Computed values

Within DFT-r2SCAN, Cs2TlZrOF5 (I4mm) is found to have an in-plane (ab) hole effective mass of 8.8 m_e and a c-axis hole mass mh,c of 0.39 m_e.